Relaxed structures from a DFT study of Ge at the coincidence interface of Mo(110) with Ta-terminated WC-type TaN(0001)

They can include metastable forms and reference structures, such as a clean host or a free molecule. Learned potentials proposed many of the starting structures, and made any amorphous part.

A periodic cell (GeMo89N42Ta56), relaxed in r2SCAN with the first 43 atoms held:
188
Lattice="0 7.7175 0 -13.6428 0 0 -0.8689 -1.413 24.5561" pbc="T T T"
Mo -1.758 2.197 0.004
N -2.921 0.584 20.647
N -0.978 2.755 20.648
N -3.889 3.339 20.65
N -1.952 5.534 20.647
N -7.773 -1.166 20.66
N -10.701 -0.664 20.681
N -13.643 -0.034 20.654
N -5.828 1.098 20.654
N -8.746 1.564 20.668
N -11.68 2.104 20.679
N -6.8 3.826 20.656
N -9.723 4.302 20.677
N -12.662 4.89 20.669
N -4.857 6.083 20.653
Ta -3.247 -0.994 22.13
Ta -6.16 -0.54 22.134
Ta -9.056 -0.163 22.14
Ta -11.999 0.39 22.127
Ta -1.297 1.133 22.113
Ta -4.219 1.757 22.135
Ta -7.124 2.152 22.134
Ta -10.029 2.562 22.143
Ta -12.984 3.204 22.12
Ta -2.275 3.939 22.121
Ta -5.192 4.478 22.135
Ta -8.088 4.849 22.136
Ta -11.01 5.319 22.138
Ta -13.963 6.031 22.116
Mo -5.319 0.777 24.472
Mo -13.533 0.854 24.507
Mo -8.064 0.914 24.455
Mo -10.793 0.975 24.521
Mo -3.522 3.332 24.538
Mo -14.448 3.413 24.513
Mo -6.231 3.389 24.458
Mo -11.696 3.512 24.545
Mo -8.98 3.528 24.464
Mo -4.416 5.9 24.501
Mo -12.614 6.034 24.532
Mo -7.147 6.01 24.453
Mo -1.721 5.962 24.546
Mo -9.89 6.125 24.488
Mo -8.104 1.012 2.146
Mo -5.387 0.983 2.14
Mo -6.293 3.567 2.134
Mo -4.48 6.12 2.149
Mo -7.196 6.151 2.14
Mo -13.564 0.987 2.219
Mo -10.835 1.017 2.185
Mo -2.66 0.968 2.179
Mo -3.573 3.542 2.17
Mo -0.827 3.55 2.203
Mo -11.75 3.582 2.205
Mo -9.007 3.588 2.163
Mo -12.656 6.144 2.215
Mo -1.743 6.115 2.192
Mo -9.921 6.163 2.172
Mo -12.652 2.287 4.412
Mo -9.921 2.29 4.406
Mo -7.202 2.286 4.393
Mo -4.486 2.274 4.388
Mo -1.755 2.279 4.408
Mo -2.665 4.846 4.4
Mo -13.572 4.859 4.417
Mo -10.827 4.862 4.409
Mo -8.111 4.863 4.392
Mo -5.393 4.851 4.387
Mo -11.739 7.432 4.412
Mo -9.013 7.435 4.4
Mo -6.302 7.426 4.382
Mo -3.575 7.418 4.399
Mo -0.838 7.43 4.409
Mo -13.577 1.006 6.643
Mo -10.833 1.01 6.646
Mo -8.11 0.999 6.648
Mo -5.394 0.992 6.635
Mo -2.667 0.997 6.619
Mo -11.741 3.578 6.64
Mo -9.018 3.578 6.649
Mo -6.303 3.567 6.64
Mo -3.576 3.566 6.621
Mo -0.837 3.57 6.628
Mo -12.65 6.147 6.635
Mo -4.487 6.14 6.625
Mo -1.757 6.143 6.628
Mo -9.926 6.154 6.65
Mo -7.19 6.137 6.662
Mo -0.838 -0.277 8.811
Mo -4.498 2.238 8.834
Mo -13.572 4.881 8.83
Mo -2.648 4.854 8.823
Mo -11.744 -0.255 8.869
Mo -9.014 -0.273 8.897
Mo -6.3 -0.305 8.883
Mo -3.562 -0.314 8.851
Mo -12.66 2.312 8.851
Mo -9.922 2.312 8.888
Mo -7.207 2.273 8.889
Mo -1.773 2.297 8.853
Mo -5.369 4.82 8.884
Mo -10.826 4.88 8.88
Mo -8.112 4.87 8.893
Mo -2.662 0.913 11.045
Mo -12.652 6.216 11.04
Mo -5.341 0.909 11.101
Mo -13.577 1.006 11.063
Mo -8.101 1.012 11.13
Mo -10.841 1.125 11.094
Ge -3.618 3.447 11.088
Mo -6.309 3.501 11.102
Mo -9.011 3.636 11.13
Mo -0.837 3.555 11.084
Mo -11.751 3.685 11.06
Mo -4.475 6.041 11.066
Mo -7.173 6.123 11.125
Mo -1.768 6.122 11.07
Mo -9.93 6.244 11.119
Ta -10.02 2.588 13.449
Ta -2.278 3.892 13.447
Ta -5.186 4.485 13.444
Ta -11.001 5.318 13.447
Ta -6.164 -0.5 13.458
Ta -9.05 -0.125 13.453
Ta -11.98 0.363 13.451
Ta -1.284 1.08 13.475
Ta -4.226 1.746 13.471
Ta -7.126 2.195 13.456
Ta -12.973 3.155 13.463
Ta -8.089 4.89 13.459
Ta -13.959 5.968 13.47
Ta -3.251 6.713 13.466
N -10.694 -0.662 14.912
N -13.634 -0.064 14.921
N -2.925 0.573 14.944
N -5.827 1.109 14.939
N -8.74 1.579 14.929
N -11.673 2.093 14.908
N -0.98 2.735 14.923
N -3.897 3.338 14.944
N -6.795 3.843 14.934
N -9.715 4.314 14.921
N -12.652 4.865 14.911
N -1.951 5.51 14.929
N -4.86 6.084 14.931
N -7.768 6.568 14.936
Ta -12.006 0.476 16.345
Ta -10.056 2.68 16.348
Ta -12.98 3.245 16.346
Ta -2.266 3.846 16.347
Ta -11.031 5.432 16.346
Ta -13.956 6.017 16.347
Ta -6.161 -0.569 16.353
Ta -9.081 -0.066 16.351
Ta -1.29 1.076 16.351
Ta -4.213 1.654 16.356
Ta -7.133 2.173 16.353
Ta -5.188 4.405 16.351
Ta -8.107 4.912 16.353
Ta -3.24 6.609 16.352
N -10.706 -0.624 17.794
N -13.631 -0.043 17.79
N -2.913 0.546 17.792
N -5.833 1.084 17.797
N -8.756 1.592 17.797
N -11.681 2.137 17.792
N -0.964 2.73 17.79
N -3.887 3.305 17.794
N -6.806 3.826 17.796
N -9.731 4.34 17.796
N -12.656 4.904 17.791
N -1.939 5.497 17.79
N -4.86 6.055 17.794
N -7.781 6.567 17.797
Ta -3.24 -1.102 19.235
Ta -6.161 -0.573 19.239
Ta -9.084 -0.071 19.243
Ta -12.008 0.482 19.239
Ta -1.291 1.084 19.232
Ta -4.214 1.654 19.238
Ta -7.134 2.166 19.24
Ta -10.058 2.677 19.244
Ta -12.982 3.254 19.237
Ta -2.266 3.853 19.233
Ta -5.188 4.402 19.238
Ta -8.109 4.905 19.241
Ta -11.033 5.434 19.243
Ta -13.958 6.028 19.234

A periodic cell (GeMo89N42Ta56), relaxed in r2SCAN with the first 43 atoms held:
188
Lattice="0 7.7175 0 -13.6428 0 0 -0.8689 -1.413 24.5561" pbc="T T T"
Mo -1.758 2.197 0.004
N -2.921 0.584 20.647
N -0.978 2.755 20.648
N -3.889 3.339 20.65
N -1.952 5.534 20.647
N -7.773 -1.166 20.66
N -10.701 -0.664 20.681
N -13.643 -0.034 20.654
N -5.828 1.098 20.654
N -8.746 1.564 20.668
N -11.68 2.104 20.679
N -6.8 3.826 20.656
N -9.723 4.302 20.677
N -12.662 4.89 20.669
N -4.857 6.083 20.653
Ta -3.247 -0.994 22.13
Ta -6.16 -0.54 22.134
Ta -9.056 -0.163 22.14
Ta -11.999 0.39 22.127
Ta -1.297 1.133 22.113
Ta -4.219 1.757 22.135
Ta -7.124 2.152 22.134
Ta -10.029 2.562 22.143
Ta -12.984 3.204 22.12
Ta -2.275 3.939 22.121
Ta -5.192 4.478 22.135
Ta -8.088 4.849 22.136
Ta -11.01 5.319 22.138
Ta -13.963 6.031 22.116
Mo -5.319 0.777 24.472
Mo -13.533 0.854 24.507
Mo -8.064 0.914 24.455
Mo -10.793 0.975 24.521
Mo -3.522 3.332 24.538
Mo -14.448 3.413 24.513
Mo -6.231 3.389 24.458
Mo -11.696 3.512 24.545
Mo -8.98 3.528 24.464
Mo -4.416 5.9 24.501
Mo -12.614 6.034 24.532
Mo -7.147 6.01 24.453
Mo -1.721 5.962 24.546
Mo -9.89 6.125 24.488
Mo -5.385 0.974 2.14
Mo -6.289 3.558 2.137
Mo -7.196 6.142 2.136
Mo -13.561 0.978 2.216
Mo -10.835 1.006 2.187
Mo -8.099 1.003 2.15
Mo -2.658 0.957 2.182
Mo -3.571 3.532 2.165
Mo -0.827 3.539 2.206
Mo -11.745 3.572 2.2
Mo -9.007 3.579 2.16
Mo -12.657 6.134 2.219
Mo -4.479 6.111 2.155
Mo -1.742 6.105 2.188
Mo -9.918 6.153 2.172
Mo -12.651 2.267 4.416
Mo -9.915 2.274 4.404
Mo -7.201 2.269 4.388
Mo -4.481 2.256 4.391
Mo -1.75 2.259 4.408
Mo -13.562 4.84 4.409
Mo -10.824 4.843 4.41
Mo -8.102 4.843 4.394
Mo -5.391 4.83 4.383
Mo -2.661 4.827 4.407
Mo -11.733 7.413 4.41
Mo -9.009 7.418 4.4
Mo -6.292 7.409 4.392
Mo -3.572 7.397 4.394
Mo -0.838 7.408 4.412
Mo -13.558 0.97 6.629
Mo -10.826 0.981 6.644
Mo -8.104 0.974 6.648
Mo -5.39 0.964 6.637
Mo -2.66 0.965 6.622
Mo -11.733 3.549 6.638
Mo -3.572 3.539 6.625
Mo -0.836 3.542 6.63
Mo -9.011 3.552 6.65
Mo -12.657 6.125 6.645
Mo -9.918 6.126 6.648
Mo -7.197 6.113 6.649
Mo -4.479 6.107 6.632
Mo -1.748 6.113 6.622
Mo -6.279 3.533 6.66
Mo -3.579 -0.373 8.833
Mo -0.856 -0.304 8.848
Mo -1.73 2.245 8.821
Mo -12.651 2.281 8.842
Mo -13.563 4.837 8.816
Mo -2.64 4.793 8.845
Mo -11.735 -0.295 8.859
Mo -9.007 -0.3 8.895
Mo -6.292 -0.345 8.881
Mo -4.451 2.204 8.876
Mo -9.909 2.27 8.887
Mo -7.196 2.253 8.892
Mo -8.099 4.83 8.901
Mo -5.381 4.797 8.879
Mo -10.82 4.854 8.875
Mo -11.732 3.634 11.048
Mo -12.647 6.142 11.042
Ge -2.691 0.826 11.088
Mo -5.387 0.86 11.087
Mo -13.554 0.951 11.068
Mo -8.086 0.989 11.133
Mo -10.837 1.085 11.082
Mo -3.556 3.417 11.052
Mo -6.251 3.474 11.118
Mo -0.843 3.512 11.088
Mo -9.007 3.605 11.13
Mo -4.431 5.991 11.082
Mo -1.738 6.014 11.058
Mo -7.177 6.08 11.129
Mo -9.922 6.22 11.114
Ta -1.314 1.131 13.447
Ta -4.224 1.762 13.441
Ta -10.034 2.587 13.448
Ta -11.009 5.328 13.445
Ta -6.167 -0.512 13.456
Ta -9.057 -0.127 13.453
Ta -11.997 0.383 13.455
Ta -7.132 2.186 13.459
Ta -12.987 3.179 13.468
Ta -2.285 3.958 13.478
Ta -5.202 4.506 13.458
Ta -8.092 4.885 13.456
Ta -13.962 6.022 13.466
Ta -3.265 6.719 13.473
N -10.703 -0.653 14.91
N -13.653 -0.029 14.915
N -2.933 0.592 14.944
N -5.829 1.117 14.934
N -8.747 1.583 14.926
N -11.681 2.107 14.909
N -0.981 2.753 14.929
N -3.896 3.347 14.932
N -6.803 3.842 14.938
N -9.725 4.318 14.918
N -12.663 4.887 14.91
N -1.958 5.541 14.946
N -4.863 6.096 14.941
N -7.774 6.57 14.934
Ta -9.087 -0.061 16.349
Ta -12.012 0.488 16.344
Ta -1.297 1.091 16.346
Ta -4.219 1.664 16.35
Ta -10.061 2.687 16.347
Ta -12.985 3.259 16.347
Ta -11.037 5.442 16.344
Ta -13.962 6.035 16.348
Ta -6.165 -0.561 16.353
Ta -7.138 2.178 16.353
Ta -2.271 3.859 16.354
Ta -5.192 4.411 16.353
Ta -8.113 4.916 16.351
Ta -3.245 6.625 16.357
N -10.71 -0.618 17.793
N -13.636 -0.032 17.789
N -2.917 0.555 17.793
N -5.836 1.089 17.795
N -8.76 1.596 17.796
N -11.685 2.144 17.792
N -0.967 2.738 17.791
N -3.891 3.31 17.794
N -6.81 3.83 17.796
N -9.735 4.345 17.795
N -12.66 4.913 17.791
N -1.941 5.509 17.793
N -4.863 6.061 17.796
N -7.785 6.571 17.797
Ta -3.242 -1.097 19.237
Ta -6.163 -0.57 19.239
Ta -9.086 -0.069 19.242
Ta -12.01 0.486 19.239
Ta -1.293 1.089 19.232
Ta -4.216 1.657 19.237
Ta -7.136 2.169 19.24
Ta -10.06 2.68 19.244
Ta -12.984 3.258 19.237
Ta -2.268 3.857 19.234
Ta -5.189 4.405 19.239
Ta -8.111 4.907 19.241
Ta -11.036 5.437 19.242
Ta -13.96 6.033 19.234

A periodic cell (GeMo89N42Ta56), relaxed in r2SCAN with the first 43 atoms held:
188
Lattice="0 7.7175 0 -13.6428 0 0 -0.8689 -1.413 24.5561" pbc="T T T"
Mo -1.758 2.197 0.004
N -2.921 0.584 20.647
N -0.978 2.755 20.648
N -3.889 3.339 20.65
N -1.952 5.534 20.647
N -7.773 -1.166 20.66
N -10.701 -0.664 20.681
N -13.643 -0.034 20.654
N -5.828 1.098 20.654
N -8.746 1.564 20.668
N -11.68 2.104 20.679
N -6.8 3.826 20.656
N -9.723 4.302 20.677
N -12.662 4.89 20.669
N -4.857 6.083 20.653
Ta -3.247 -0.994 22.13
Ta -6.16 -0.54 22.134
Ta -9.056 -0.163 22.14
Ta -11.999 0.39 22.127
Ta -1.297 1.133 22.113
Ta -4.219 1.757 22.135
Ta -7.124 2.152 22.134
Ta -10.029 2.562 22.143
Ta -12.984 3.204 22.12
Ta -2.275 3.939 22.121
Ta -5.192 4.478 22.135
Ta -8.088 4.849 22.136
Ta -11.01 5.319 22.138
Ta -13.963 6.031 22.116
Mo -5.319 0.777 24.472
Mo -13.533 0.854 24.507
Mo -8.064 0.914 24.455
Mo -10.793 0.975 24.521
Mo -3.522 3.332 24.538
Mo -14.448 3.413 24.513
Mo -6.231 3.389 24.458
Mo -11.696 3.512 24.545
Mo -8.98 3.528 24.464
Mo -4.416 5.9 24.501
Mo -12.614 6.034 24.532
Mo -7.147 6.01 24.453
Mo -1.721 5.962 24.546
Mo -9.89 6.125 24.488
Mo -8.107 1.034 2.148
Mo -5.391 1.006 2.137
Mo -6.296 3.589 2.135
Mo -7.202 6.172 2.136
Mo -13.565 1.012 2.216
Mo -10.84 1.041 2.189
Mo -2.661 0.989 2.181
Mo -11.751 3.607 2.204
Mo -9.015 3.611 2.164
Mo -3.575 3.564 2.167
Mo -0.83 3.571 2.206
Mo -4.483 6.143 2.154
Mo -1.743 6.136 2.188
Mo -12.66 6.169 2.221
Mo -9.925 6.185 2.171
Mo -11.741 -0.24 4.413
Mo -9.025 -0.236 4.401
Mo -6.307 -0.249 4.385
Mo -0.847 -0.245 4.417
Mo -12.658 2.329 4.416
Mo -9.927 2.336 4.409
Mo -7.214 2.328 4.387
Mo -4.49 2.314 4.386
Mo -1.759 2.322 4.409
Mo -13.574 4.903 4.415
Mo -10.836 4.906 4.419
Mo -8.12 4.905 4.394
Mo -5.402 4.892 4.381
Mo -2.67 4.89 4.401
Mo -3.582 7.457 4.388
Mo -13.573 1.066 6.634
Mo -8.125 1.063 6.649
Mo -5.406 1.055 6.629
Mo -2.672 1.063 6.623
Mo -11.752 3.649 6.647
Mo -6.311 3.628 6.636
Mo -3.589 3.636 6.619
Mo -0.842 3.639 6.625
Mo -12.661 6.219 6.638
Mo -7.218 6.205 6.645
Mo -4.486 6.199 6.633
Mo -1.758 6.21 6.627
Mo -10.858 1.081 6.669
Mo -9.03 3.641 6.654
Mo -9.938 6.218 6.66
Mo -3.582 -0.223 8.826
Mo -0.857 -0.179 8.831
Mo -4.499 2.333 8.842
Mo -1.774 2.372 8.815
Mo -2.648 4.916 8.84
Mo -13.573 4.994 8.843
Mo -11.758 -0.17 8.887
Mo -9.032 -0.19 8.908
Mo -6.318 -0.231 8.87
Mo -12.69 2.426 8.884
Mo -9.936 2.383 8.897
Mo -7.222 2.357 8.889
Mo -8.124 4.931 8.902
Mo -5.409 4.919 8.851
Mo -10.843 4.983 8.887
Mo -3.614 3.616 11.017
Mo -4.498 6.155 11.031
Mo -5.397 0.978 11.065
Mo -8.115 1.071 11.135
Mo -2.677 1.089 11.073
Mo -13.607 1.192 11.052
Mo -10.879 1.206 11.118
Mo -6.286 3.559 11.106
Mo -9.038 3.691 11.136
Mo -11.752 3.802 11.079
Ge -0.834 3.777 11.082
Mo -7.203 6.163 11.123
Mo -9.946 6.317 11.138
Mo -1.792 6.299 11.081
Mo -12.694 6.38 11.073
Ta -12.954 3.06 13.425
Ta -2.254 3.8 13.441
Ta -10.983 5.295 13.449
Ta -6.147 -0.495 13.457
Ta -9.046 -0.117 13.459
Ta -11.955 0.308 13.452
Ta -1.277 0.944 13.489
Ta -4.206 1.713 13.461
Ta -7.118 2.213 13.458
Ta -10.014 2.577 13.455
Ta -5.175 4.491 13.455
Ta -8.085 4.907 13.459
Ta -13.925 5.873 13.472
Ta -3.225 6.624 13.476
N -10.677 -0.683 14.923
N -13.613 -0.137 14.91
N -2.917 0.53 14.944
N -5.818 1.098 14.942
N -8.732 1.574 14.938
N -11.662 2.065 14.903
N -0.956 2.654 14.919
N -3.873 3.309 14.932
N -6.787 3.835 14.937
N -9.704 4.3 14.93
N -12.63 4.815 14.906
N -1.936 5.46 14.925
N -4.853 6.066 14.942
N -7.758 6.564 14.94
Ta -11.995 0.448 16.344
Ta -12.972 3.21 16.337
Ta -2.252 3.811 16.343
Ta -11.02 5.409 16.347
Ta -13.945 5.976 16.347
Ta -6.151 -0.582 16.355
Ta -9.071 -0.077 16.354
Ta -1.279 1.037 16.35
Ta -4.204 1.631 16.353
Ta -7.124 2.162 16.355
Ta -10.047 2.664 16.35
Ta -5.177 4.386 16.352
Ta -8.097 4.901 16.354
Ta -3.231 6.581 16.354
N -10.699 -0.639 17.796
N -13.622 -0.067 17.788
N -2.907 0.526 17.793
N -5.827 1.073 17.797
N -8.749 1.583 17.799
N -11.675 2.119 17.791
N -0.956 2.706 17.786
N -3.878 3.288 17.792
N -6.8 3.817 17.798
N -9.724 4.327 17.798
N -12.648 4.88 17.788
N -1.931 5.474 17.789
N -4.854 6.041 17.796
N -7.775 6.558 17.799
Ta -6.157 -0.579 19.24
Ta -9.08 -0.077 19.244
Ta -12.004 0.472 19.239
Ta -1.287 1.073 19.232
Ta -4.211 1.646 19.237
Ta -7.131 2.161 19.241
Ta -10.055 2.671 19.245
Ta -12.978 3.243 19.235
Ta -2.262 3.842 19.232
Ta -5.184 4.395 19.238
Ta -8.105 4.899 19.242
Ta -11.03 5.426 19.243
Ta -13.954 6.016 19.234
Ta -3.237 6.606 19.236

A periodic cell (GeMo89N42Ta56), relaxed in r2SCAN with the first 43 atoms held:
188
Lattice="0 7.7175 0 -13.6428 0 0 -0.8689 -1.413 24.5561" pbc="T T T"
Mo -1.758 2.197 0.004
N -2.921 0.584 20.647
N -0.978 2.755 20.648
N -3.889 3.339 20.65
N -1.952 5.534 20.647
N -7.773 -1.166 20.66
N -10.701 -0.664 20.681
N -13.643 -0.034 20.654
N -5.828 1.098 20.654
N -8.746 1.564 20.668
N -11.68 2.104 20.679
N -6.8 3.826 20.656
N -9.723 4.302 20.677
N -12.662 4.89 20.669
N -4.857 6.083 20.653
Ta -3.247 -0.994 22.13
Ta -6.16 -0.54 22.134
Ta -9.056 -0.163 22.14
Ta -11.999 0.39 22.127
Ta -1.297 1.133 22.113
Ta -4.219 1.757 22.135
Ta -7.124 2.152 22.134
Ta -10.029 2.562 22.143
Ta -12.984 3.204 22.12
Ta -2.275 3.939 22.121
Ta -5.192 4.478 22.135
Ta -8.088 4.849 22.136
Ta -11.01 5.319 22.138
Ta -13.963 6.031 22.116
Mo -5.319 0.777 24.472
Mo -13.533 0.854 24.507
Mo -8.064 0.914 24.455
Mo -10.793 0.975 24.521
Mo -3.522 3.332 24.538
Mo -14.448 3.413 24.513
Mo -6.231 3.389 24.458
Mo -11.696 3.512 24.545
Mo -8.98 3.528 24.464
Mo -4.416 5.9 24.501
Mo -12.614 6.034 24.532
Mo -7.147 6.01 24.453
Mo -1.721 5.962 24.546
Mo -9.89 6.125 24.488
Mo -8.099 1.005 2.147
Mo -5.385 0.977 2.139
Mo -6.291 3.561 2.136
Mo -7.192 6.146 2.134
Mo -13.559 0.978 2.218
Mo -10.834 1.008 2.185
Mo -2.658 0.959 2.179
Mo -3.571 3.535 2.168
Mo -0.828 3.539 2.202
Mo -11.747 3.575 2.2
Mo -9.007 3.582 2.16
Mo -12.658 6.133 2.212
Mo -4.48 6.115 2.152
Mo -1.74 6.104 2.19
Mo -9.918 6.155 2.176
Mo -12.649 2.269 4.407
Mo -9.915 2.276 4.395
Mo -7.198 2.271 4.384
Mo -4.482 2.258 4.386
Mo -1.748 2.263 4.406
Mo -13.553 4.838 4.42
Mo -10.823 4.848 4.404
Mo -8.104 4.847 4.394
Mo -5.389 4.836 4.386
Mo -2.662 4.831 4.396
Mo -11.733 7.415 4.411
Mo -9.008 7.42 4.395
Mo -6.306 7.417 4.394
Mo -3.57 7.4 4.39
Mo -0.837 7.411 4.41
Mo -13.556 0.968 6.622
Mo -10.83 0.971 6.617
Mo -5.385 0.959 6.632
Mo -2.662 0.975 6.623
Mo -11.72 3.544 6.648
Mo -6.294 3.549 6.638
Mo -3.571 3.535 6.626
Mo -9 3.561 6.619
Mo -0.835 3.552 6.619
Mo -12.646 6.123 6.625
Mo -9.915 6.129 6.635
Mo -7.196 6.116 6.641
Mo -4.48 6.113 6.63
Mo -1.748 6.114 6.625
Mo -8.118 0.986 6.662
Mo -3.559 -0.339 8.845
Mo -0.828 -0.325 8.816
Mo -1.728 2.241 8.823
Mo -12.676 2.28 8.837
Mo -13.558 4.848 8.825
Mo -2.649 4.801 8.836
Mo -6.3 -0.35 8.89
Mo -11.721 -0.282 8.854
Mo -8.992 -0.323 8.888
Mo -7.162 2.247 8.892
Mo -4.485 2.225 8.855
Ge -9.904 2.282 8.887
Mo -8.122 4.81 8.896
Mo -5.384 4.812 8.867
Mo -10.833 4.881 8.856
Mo -2.663 0.905 11.025
Mo -3.567 3.442 11.03
Mo -11.697 3.592 11.01
Mo -5.354 0.861 11.107
Mo -13.553 0.951 11.075
Mo -10.84 1.047 11.091
Mo -8.112 1.004 11.119
Mo -6.265 3.472 11.121
Mo -0.83 3.518 11.087
Mo -9.016 3.622 11.144
Mo -4.459 6.003 11.067
Mo -12.644 6.136 11.061
Mo -7.178 6.082 11.134
Mo -1.747 6.073 11.058
Mo -9.928 6.211 11.111
Ta -10.03 2.585 13.446
Ta -11.017 5.32 13.446
Ta -6.176 -0.499 13.453
Ta -9.064 -0.135 13.452
Ta -11.994 0.388 13.465
Ta -1.302 1.12 13.475
Ta -4.226 1.777 13.456
Ta -7.134 2.189 13.459
Ta -12.979 3.195 13.453
Ta -2.281 3.929 13.472
Ta -5.2 4.507 13.455
Ta -8.094 4.88 13.457
Ta -13.976 6.023 13.476
Ta -3.258 6.726 13.463
N -10.7 -0.655 14.91
N -13.647 -0.038 14.933
N -2.927 0.59 14.942
N -5.833 1.115 14.938
N -8.75 1.581 14.926
N -11.681 2.107 14.908
N -0.977 2.754 14.937
N -3.895 3.348 14.942
N -6.803 3.842 14.938
N -9.725 4.316 14.917
N -12.664 4.89 14.914
N -1.959 5.535 14.943
N -4.865 6.097 14.939
N -7.778 6.573 14.935
Ta -9.087 -0.061 16.349
Ta -12.011 0.486 16.349
Ta -10.062 2.686 16.346
Ta -12.985 3.258 16.346
Ta -11.036 5.441 16.345
Ta -6.166 -0.562 16.352
Ta -1.294 1.089 16.354
Ta -4.219 1.662 16.353
Ta -7.138 2.177 16.352
Ta -2.269 3.859 16.355
Ta -5.192 4.412 16.353
Ta -8.112 4.916 16.351
Ta -13.962 6.032 16.353
Ta -3.245 6.623 16.354
N -10.709 -0.619 17.795
N -13.634 -0.035 17.794
N -2.917 0.553 17.795
N -5.837 1.088 17.796
N -8.76 1.596 17.796
N -11.684 2.144 17.794
N -0.965 2.738 17.794
N -3.891 3.31 17.796
N -6.81 3.83 17.797
N -9.735 4.344 17.795
N -12.659 4.911 17.793
N -1.942 5.507 17.795
N -4.864 6.061 17.796
N -7.785 6.57 17.797
Ta -3.243 -1.098 19.236
Ta -6.163 -0.57 19.239
Ta -9.085 -0.069 19.243
Ta -12.009 0.485 19.24
Ta -1.293 1.088 19.234
Ta -4.216 1.657 19.238
Ta -7.136 2.168 19.24
Ta -10.06 2.68 19.244
Ta -12.984 3.257 19.238
Ta -2.268 3.857 19.235
Ta -5.189 4.405 19.238
Ta -8.111 4.907 19.241
Ta -11.035 5.437 19.243
Ta -13.96 6.032 19.236
